r2SCAN+rVV10 gives RuCoNiSi$_6$ (Imm2, No. 44) (at 6 GPa) a density of states within about 0.2 eV of the Fermi level of 0.298 states/eV per atom. PBEsol predicts that La8P4Se2S (C2/m) (-0.8% uniaxial strain along [010]) has a volume of 27.8 Å³ per atom. r²SCAN predicts that Mg$_3$ZnSe$_2$Te$_2$ (Pmm2, No. 25) has a shear modulus (Hill average) of 17.39 GPa, a Young's modulus (Hill average) of 46.28 GPa, a Poisson's ratio (Hill average) of 0.331, a longitudinal speed of sound in a polycrystal of 4.156 km/s and a transverse speed of sound in a polycrystal of 2.091 km/s. PBEsol+SOC gives TiCr$_2$AlC$_2$ (P6$_3$/mmc, No. 194) (at 5 GPa) a density of states within about 0.4 eV of the Fermi level of 0.696 states/eV per atom, a largest spin moment on one atom of 0.401 μB and a largest orbital moment on one atom, in size of 0.004 μB. HSE06 predicts that W5Cu (C2/m) has a volume of 15.5 Å³ per atom. LDA predicts that LiHf$_2$Cl$_6$ (P$\bar{3}$1m, No. 162) has a volume of 19.9 Å³ per atom. HSE06 predicts that Y2Ni3SnGe4 (P-4m2) (on the lattice of Y2Ni3AlGe4) has a calculated band gap of 0.00 eV. PET-OMat-S (machine-learned potential) predicts that Sr$_2$Pt$_3$LiSb$_4$ (P$\bar{4}$m2, No. 115) has a volume of 24.0 Å³ per atom. HSE06 gives Cu$_4$As$_6$N$_{12}$O (I$\bar{4}$3m, No. 217) (at 9 GPa) a net magnetic moment of 0.17 μB per atom. HSE06 gives CuCd$_2$GaS$_4$ (I$\bar{4}$2m, No. 121) (uniaxially strained by -1.5% along [001]) a calculated smallest direct gap of 1.944 eV, a hole mass (harmonic mean over directions) of 0.786 m_e, an energy relative to the unstrained cell of 0.702 meV/atom and a uniaxial stress, positive in tension of -0.647 GPa. r²SCAN gives MgSc2Ge2 (P4/mbm) a density of states within about 0.2 eV of the Fermi level of 0.282 states/eV per atom. HSE06 predicts that Ca$_2$HfTiO$_6$ (I4/m, No. 87) (at 3 GPa) has a change in volume of -1.609 %. MACE-MPA-0 (machine-learned potential) predicts that HfTiMn3Ge4 (Fmm2) has a formation energy of -0.32 eV per atom. r²SCAN gives Cd2Cu4S5Se (P3m1) a density of states within about 0.4 eV of the Fermi level of 0.683 states/eV per atom. PBEsol gives HfTiNi2Si2 (Amm2) (+1.5% biaxial strain in the (001) plane) a volume of 14.3 Å³ per atom. r2SCAN+SOC gives ScIn$_3$AlN$_5$ (Imm2, No. 44) (biaxially strained by +1% in the (001) plane) a volume of 14.3 Å³ per atom.